Computed values

According to DFT-HSE06, the Be(Al)–Ti(Al) complex in AlN (charge +1, spin 1/2, about Cs symmetry, nucleus: Al with 4 N at 1.87 to 1.89 Å, 1.89 Å from the atom with the most spin) has an aluminum-27 nuclear quadrupole coupling eQV_zz/h of 4.45 MHz, a η of 0.14, an integrated spin magnetization in the atom's Voronoi volume of -0.001 electrons, a Ns↑ − Ns↓ in the atom's PAW sphere of -0.003 electrons, a p contribution to the site's PAW-sphere spin magnetisation of -0.005 electrons and a d-orbital spin population in the atom's PAW sphere of 0.004 electrons.

According to DFT-HSE06, the F(O)–Mg(Al) complex in θ-Al₂O₃ (space group C2/m) (charge -1, spin 1/2, on the O site with 3 Al at a mean 1.83 Å and the Al site with 6 O at a mean 1.93 Å, about C1 symmetry, nucleus: Al with 3 O at 1.77 to 1.80 Å and 1 F at 1.89 Å, with the most spin) (remark: this charge is never the stable one) has an aluminum-27 nuclear quadrupole coupling eQV_zz/h of 10.2 MHz, a η of 0.60, an integrated spin magnetization in the atom's Voronoi volume of 0.311 electrons, a Ns↑ − Ns↓ in the atom's PAW sphere of 0.064 electrons, a p contribution to the site's PAW-sphere spin magnetisation of 0.060 electrons and a d-orbital spin population in the atom's PAW sphere of 0.017 electrons.